Simulation summary

Formula  Symmetry  measured  Theory  Remark  Result
Hg6S3SeTe2  P3m1  -  Stillinger-Weber (force field)  -  shear modulus (VRH average) 17.03 GPa; polycrystalline Young's modulus (Hill) 46.13 GPa; stiffness matrix element C11 72.66 GPa; stiffness matrix element C12 41.82 GPa; stiffness matrix element C13 40.41 GPa; stiffness matrix element C33 86.23 GPa
CsCl-type CoSi  Pm-3m, #221  -  MACE-MPA-0 (machine-learned potential)  doubtful: the cell is unstable against strain in DFT  shear modulus (VRH average) 64.30 GPa; polycrystalline Young's modulus (Hill) 178.4 GPa; stiffness matrix element C11 297.9 GPa; stiffness matrix element C12 246.4 GPa; stiffness matrix element C44 116.7 GPa; Poisson's ratio (Hill) 0.387
cubic GeO3Ti  -  -  DFT-PBE  -  shear modulus (VRH average) 82.84 GPa; polycrystalline Young's modulus (Hill) 215.5 GPa; stiffness matrix element C11 307.9 GPa; stiffness matrix element C12 116.3 GPa; stiffness matrix element C44 75.18 GPa
CdZn3O4 (cadmium zinc oxide)  Cm, #8  -  MACE-MPA-0 (machine-learned potential)  -  shear modulus (VRH average) 31.17 GPa; polycrystalline Young's modulus (Hill) 85.67 GPa; Poisson's ratio (Hill) 0.374; polycrystalline longitudinal sound velocity 5.195 km/s; transverse acoustic velocity vT in polycrystalline form 2.329 km/s; Debye temperature derived from elastic moduli 328.9 K
RuPtAg2Al8 intermetallic  C2, #5  -  PET-OMat-S (machine-learned potential)  -  shear modulus (VRH average) 19.98 GPa; polycrystalline Young's modulus (Hill) 56.39 GPa
CaSrO4 (calcium strontium oxide)  I422, #97  -  MACE-MPA-0 (machine-learned potential)  -  shear modulus (VRH average) 31.59 GPa; polycrystalline Young's modulus (Hill) 85.23 GPa; stiffness matrix element C11 133.7 GPa; stiffness matrix element C12 124.7 GPa; stiffness matrix element C13 25.36 GPa; stiffness matrix element C33 227.9 GPa
CaSnHf2O6 (calcium tin hafnium oxide)  Amm2, #38  -  SevenNet-l3i5 (machine-learned potential)  -  shear modulus (VRH average) 51.54 GPa; polycrystalline Young's modulus (Hill) 133.8 GPa; Poisson's ratio (Hill) 0.298; polycrystalline longitudinal sound velocity 4.966 km/s; transverse acoustic velocity vT in polycrystalline form 2.662 km/s; Debye temperature derived from elastic moduli 367.5 K
clausthalite (lead selenide)  -  shear modulus 25.3 GPa (300 K, ultrasonic pulse-echo), Young's modulus 66.9 GPa (clausthalite), C11 124 GPa (300 K), C12 19.8 GPa (rock salt, 195.8 K), C44 16 GPa (cubic)  DFT-r2SCAN  -  shear modulus (VRH average) 29.57 GPa; polycrystalline Young's modulus (Hill) 74.52 GPa; stiffness matrix element C11 128.3 GPa; stiffness matrix element C12 13.48 GPa; stiffness matrix element C44 18.32 GPa
PbGe3 (lead germanide)  P-4m2, #115  -  PET-OMat-S (machine-learned potential)  -  shear modulus (VRH average) 23.48 GPa; polycrystalline Young's modulus (Hill) 60.25 GPa; stiffness matrix element C11 79.36 GPa; stiffness matrix element C12 25.27 GPa; stiffness matrix element C13 34.94 GPa; stiffness matrix element C33 67.77 GPa
In3P2Sb  I-4m2  -  MACE-MPA-0 (machine-learned potential)  -  shear modulus (VRH average) 22.49 GPa; polycrystalline Young's modulus (Hill) 59.50 GPa; stiffness matrix element C11 90.46 GPa; stiffness matrix element C12 32.10 GPa; stiffness matrix element C13 45.87 GPa; stiffness matrix element C33 74.70 GPa
Ir3MgN (iridium magnesium nitride)  Pm-3m, #221  -  PET-OMat-S (machine-learned potential)  -  shear modulus (VRH average) 78.90 GPa; polycrystalline Young's modulus (Hill) 212.5 GPa; stiffness matrix element C11 351.0 GPa; stiffness matrix element C12 171.2 GPa; stiffness matrix element C44 72.31 GPa; Poisson's ratio (Hill) 0.347
Ru2FePb intermetallic  Fm-3m, #225  -  SevenNet-l3i5 (machine-learned potential)  -  shear modulus (VRH average) 36.91 GPa; polycrystalline Young's modulus (Hill) 102.4 GPa; stiffness matrix element C11 180.0 GPa; stiffness matrix element C12 136.8 GPa; stiffness matrix element C44 52.89 GPa; Poisson's ratio (Hill) 0.387